First-principles data

## monoclinic SnSiO4 (space group P21), shear strain of +5.4% between the [100] and [010] directions
HSE06@PBE results
calculated band gap: 4.20 eV

## trigonal Sc2Ge2S5 (space group P-3m1)
GW (G₀W₀@PBEsol) results
calculated band gap: 1.24 eV